Computed values

* NbNi7Pt4 (P-1): DFT (r2SCAN) Nb 4d orbital occupancy per atom 4.3, occupied Nb 4d band centre relative to EF -3.66 eV, Ni 3d orbital occupancy per atom 8.8, occupied Ni 3d band centre relative to EF -2.04 eV, Pt 5d orbital occupancy per atom 9.0, occupied Pt 5d band centre relative to EF -3.89 eV
* Li₃SmDy₂Se₆ (C2/m, No. 12): DFT (r2SCAN) Sm 5d orbital occupancy per atom 1.9, Dy 5d orbital occupancy per atom 1.8, Se 4p orbital occupancy per atom 4.9, selenium 4p band centre (filled states only, valence band top at zero) -1.85 eV